crystal & symmetry & functional & net moment [μB per atom] \\
\hline
Sr$_2$BiVO$_6$ & No. 36 & DFT-r2SCAN & 0.00 \\